Computed values

Calculations on BiScSe3 in P21/m with r2SCAN+rVV10 yield a mean on site force constant (Bi) of 97 N/m, a mean on site force constant (Sc) of 109 N/m and a mean on site force constant (Se) of 90 N/m.